Computed values

HgSnSTe [#25] / DFT-PBEsol / DOS near EF (about ±0.2 eV) 0.179 states/eV per atom / Fermi-surface average of vF 5.900 10⁵ m/s
HfMoN2 [P-6m2] / DFT-r2SCAN / DOS near EF (about ±0.2 eV) 0.415 states/eV per atom / Fermi-surface average of vF 4.416 10⁵ m/s
NiCo3Ir2 [#12], +1.2% [001] uniaxial strain / DFT-PBE / DOS near EF (about ±0.2 eV) 1.285 states/eV per atom / spin polarisation in the vicinity of the Fermi level -20.40 % / largest on-site spin moment 1.659 μ_B
CuZnO2 [#99] / DFT-r2SCAN / DOS near EF (about ±0.2 eV) 0.217 states/eV per atom / Fermi-surface average of vF 5.522 10⁵ m/s
Al2W [#65] / DFT (LDA) / DOS near EF (about ±0.2 eV) 0.576 states/eV per atom
Pt4GeSi [#187] / DFT (LDA) / DOS near EF (about ±0.2 eV) 0.446 states/eV per atom
SiNi3 [Pm-3m] / DFT-PBE (remark: doubtful) / DOS near EF (about ±0.2 eV) 0.482 states/eV per atom
Bi2Hg3 [#224] / DFT (LDA) (remark: doubtful) / DOS near EF (about ±0.2 eV) 0.539 states/eV per atom
PtSb [#194], external pressure of 7.5 GPa / DFT (LDA) / DOS near EF (about ±0.2 eV) 0.404 states/eV per atom / Fermi-surface average of vF 7.835 10⁵ m/s
VTiBa2O6 [#123], +3% [001] uniaxial strain / DFT-r2SCAN / DOS near EF (about ±0.2 eV) 0.157 states/eV per atom / spin polarisation in the vicinity of the Fermi level 99.95 % / largest on-site spin moment 1.053 μ_B / energy relative to the unstrained structure 6.727 meV/atom / axial stress under uniaxial loading (tensile positive) 5.780 GPa
Si4GeCSn2 [#8], under biaxial strain of -0.75% in the (001) plane / DFT-PBEsol / DOS near EF (about ±0.2 eV) 0.128 states/eV per atom / energy relative to the unstrained structure 1.140 meV/atom / mean in-plane normal stress in the tension-positive convention -1.119 GPa
β-TaRu / BLYP / DOS near EF (about ±0.2 eV) 1.655 states/eV per atom / Fermi-surface average of vF 3.206 10⁵ m/s
Pb2CGe [#156] / PBEsol+D3 / DOS near EF (about ±0.2 eV) 0.421 states/eV per atom
ZrHf3N4 [#65], +1.5% (001) biaxial strain, out-of-plane dimension fixed / DFT-PBE / DOS near EF (about ±0.2 eV) 0.305 states/eV per atom
Zn2CaSb2 [#164], external pressure of 0.5 GPa / DFT-PBEsol / DOS near EF (about ±0.2 eV) 0.049 states/eV per atom
Sn2Si3 [#160] / DFT-PBEsol (remark: doubtful) / DOS near EF (about ±0.2 eV) 0.026 states/eV per atom